Cs₂UBr₅F in Cm
functional: r2SCAN+U
site-resolved magnetic moment (U): 1.61 μB
site-resolved magnetic moment (F): -0.03 μB

FeTi₃(PO₄)₆ in R3
functional: r2SCAN+U
site-resolved magnetic moment (Fe): 4.07 μB

Y₅AlBi₂ in Pbam
functional: r2SCAN+rVV10
site-resolved magnetic moment (Al): -0.08 μB
site-resolved magnetic moment (Bi): -0.04 μB

Ac₂PuO₆ in Pnnm
functional: r2SCAN+U
site-resolved magnetic moment (Pu): 2.03 μB

NaLiNpBr₆ in P-31c
functional: r2SCAN+U
site-resolved magnetic moment (Np): 2.99 μB

MnNi₆Pt₁₂ in R-3
functional: DFT-r2SCAN
site-resolved magnetic moment (Mn): 3.95 μB
site-resolved magnetic moment (Ni): 1.03 μB

RhPd₂Pt₂ in C2/m
functional: DFT-r2SCAN
site-resolved magnetic moment (Rh): 1.15 μB
site-resolved magnetic moment (Pd): 0.37 μB
site-resolved magnetic moment (Pt): 0.44 μB

TiNbCo₄ in F-43m
functional: DFT-r2SCAN
site-resolved magnetic moment (Ti): -0.20 μB
site-resolved magnetic moment (Co): 1.51 μB

Y₂Mn₃FeSi₄ in P-4m2
functional: DFT-r2SCAN
site-resolved magnetic moment (Fe): 2.38 μB

RbBaFe₂Cl₈ in C2/m
functional: r2SCAN+U+rVV10
site-resolved magnetic moment (Fe): 3.72 μB

GdTa4O12 in Pm
functional: DFT-r2SCAN
site-resolved magnetic moment (Gd): 6.87 μB

Tl3U3VS8 in R-3m
functional: r2SCAN+rVV10
site-resolved magnetic moment (U): 2.17 μB
site-resolved magnetic moment (V): 2.30 μB